rev-vdW-DF2 run on Sn₃PtS₈ (P3̄m1) finished: energy of formation = -0.5 eV per atom
PBEsol run on CoNiAl₂ (Pmma) finished: energy of formation = -0.6 eV per atom
HSE06 run on SrHfP₂O₈ (P3̄m1) finished: energy of formation = -3.0 eV per atom
MS1 run on dinickel germanide (Ni₂Ge) (P6̄2m) (remark: doubtful: it includes the strain energy of another functional's geometry) finished: energy of formation = -0.3 eV per atom [observed: Ni2Ge (Pnma): formation enthalpy = -111 kJ/mol]
PET-MAD-S 1.6 (machine-learned potential) run on ScTa2Sn4 (I4/mmm) finished: energy of formation = 0.1 eV per atom
LDA run on PbB₂SnO₆ (R3̄) (remark: doubtful: it includes the strain energy of another functional's geometry) finished: energy of formation = -2.3 eV per atom
mBEEF run on Ti₃SiC₄ (P6̄m2) (remark: doubtful: it includes the strain energy of another functional's geometry) finished: energy of formation = 0.2 eV per atom
OFR2 run on LaAuAg (I4mm) (remark: doubtful: it includes the strain energy of another functional's geometry) finished: energy of formation = -0.5 eV per atom
HSE06 run on Y₂Ag₂Ga₃ (C2/m) finished: energy of formation = -0.5 eV per atom
r2SCAN+D3(BJ) run on Ga₄SeS₃ (C2/m), C2/m ordered phase, 44% dissimilar pairs finished: energy of formation = -0.8 eV per atom
r2SCAN run on CaNb₂In₄ (I4/mmm) finished: energy of formation = -0.2 eV per atom
r2SCAN run on Ca₂SrUO₆ (R3̄) finished: energy of formation = -3.3 eV per atom
RPA@r2SCAN run on Na₂SnMoN₄ (I4̄) finished: energy of formation = -0.2 eV per atom
MACE-MPA-0 (machine-learned potential) run on ZrRe₃S₅Te₃ (P3m1) (remark: doubtful: it includes the strain energy of another functional's geometry) finished: energy of formation = -0.3 eV per atom
r2SCAN run on indium niobate (InNbO₄) (P2/c) finished: energy of formation = -2.6 eV per atom
PBEsol run on W4IrPt3 (Fmm2) finished: energy of formation = -0.3 eV per atom
vdW-DF-C09 run on TiV₃W₈ (P4̄m2) (remark: doubtful: it includes the strain energy of another functional's geometry) finished: energy of formation = 0.4 eV per atom
rev-vdW-DF2 run on NbWPt₆ (P4/mmm) (remark: doubtful: it includes the strain energy of another functional's geometry) finished: energy of formation = -0.3 eV per atom
HSE06 run on SrAsP₂ (P1̄) finished: energy of formation = -0.7 eV per atom
PET-OMat-S (machine-learned potential) run on MnNi₅ (Imm2) (remark: not the ground state) finished: energy of formation = 0.0 eV per atom
rMS-RPBEl run on Ti₅GeSi₂ (I4/mcm) (remark: doubtful: it includes the strain energy of another functional's geometry) finished: energy of formation = -0.7 eV per atom
PET-OMat-S (machine-learned potential) run on UNiBi₂ (P4/nmm) (remark: not the ground state) finished: energy of formation = -0.1 eV per atom
RPA@r2SCAN run on RuRhP (F4̄3m) finished: energy of formation = -0.5 eV per atom
GAM run on FeCo7 (Pmmm) (remark: doubtful: it includes the strain energy of another functional's geometry) finished: energy of formation = 0.0 eV per atom
SCAN run on Ti2Ge (I4/mcm) (remark: doubtful: it includes the strain energy of another functional's geometry) finished: energy of formation = -0.7 eV per atom
r2SCAN run on Y₂Pt₄ZnGa₃ (P4̄m2) finished: energy of formation = -1.0 eV per atom
SevenNet-l3i5 (machine-learned potential) run on AlCuF₆ (R3̄) finished: energy of formation = -2.4 eV per atom
r2SCAN run on Al7PSb6 (I-4m2) finished: energy of formation = -0.3 eV per atom
PBEsol run on zinc-blende titanium nitride finished: energy of formation = -1.6 eV per atom [observed: TiN (cubic, Fm-3m): formation enthalpy = -338.1 kJ/mol (298 K)]
MACE-MPA-0 (machine-learned potential) run on Ni3Ge4 (C2/m) finished: energy of formation = -0.3 eV per atom
r2SCAN+SOC run on Ti₃In (P4/mmm) finished: energy of formation = -0.1 eV per atom
SCAN+rVV10 run on RhPtAl₂ (Fm3̄m) finished: energy of formation = -1.2 eV per atom